Simulation summary

* p(2×2)-O/Ir(111) (0.25 ML, fcc hollow), surface Ir atom (bonded to 9 Ir, and to 2 C of the adsorbate; 1.1 Å below the adsorbate-free surface's top heavy atom; one of 2 alike) beside the adsorbed product of the step RuCp2 → Ru(C5H5)* + C5H5*, coverage 0.98 per nm²: PBEsol ΔSCF on r²SCAN+rVV10 geometries (remark: its lab check passed, but had no case like this; the product may have lower forms) E_B(Ir 4f7/2) (E_F = 0, calibrated to one experimental line) 60.58 eV, Ir 4f7/2 relative binding energy (substrate line set to zero) -0.23 eV